- strontium metasilicate [Pna2<sub>1</sub>], (010) surface plane, d<sub>slab</sub> = 11.3 Å: HSE06 ionization potential 6.51 eV